γ-CuTi-type ZrAg was studied in LDA, where its DOS within ~0.2 eV of E$_{F}$ equals 0.571 states/eV per atom and its average v$_{F}$ equals 4.897 10⁵ m/s.
The (010) surface of WTiO4 in Cmmm (6.9 Å film) was studied in r2SCAN, where its DOS within ~0.2 eV of E$_{F}$ equals 0.722 states/eV per atom.
The (100) surface of MnFeNi2 in I-4m2 (5.3 Å film) was studied in PBE (remark: doubtful), where its DOS within ~0.2 eV of E$_{F}$ equals 1.002 states/eV per atom.
ZrHfN$_{2}$(110) in P4/mmm (film 9.1 angstroms in thickness) was studied in r2SCAN, where its DOS within ~0.2 eV of E$_{F}$ equals 0.408 states/eV per atom.